{"compound": "a-InGaZnO4 cooled at a rate of 270 × 10¹² K/s", "system": "O atom (of a hydroxyl; neighbours Zn at 2.04 Å (which has 4 O), Zn at 2.08 Å (4 O), Ga at 2.17 Å (3 O); H at 0.979 Å; 0.98 Å from the defect) at interstitial H (charge -1; as a hydroxyl; nearest metals Zn at 2.4 Å, Zn at 2.5 Å, Ga at 2.5 Å, Zn at 2.9 Å and Zn at 3.1 Å)", "method": "LAK on r2SCAN geometries", "remark": "such values missed their lab check; a learned potential made the glass; metals trap two of the electrons, and in HSE06 such forms are almost never as stable as charge +1", "¹⁷O NMR quadrupolar coupling parameter C_Q [MHz]": -5.68, "EFG tensor asymmetry": 0.69}